DFT results

With PET-OMat-S (machine-learned potential), we obtain for WVN2 (space group Imm2) an energy of formation of -0.82 eV per atom.